Simulation summary

RPA@r2SCAN predicts that HgIn2Te2Se2 in P2 has an energy relative to the composition-weighted average of HgIn2Se4 and HgIn2Te4 in their P-42m forms of 7.777 meV atom⁻¹.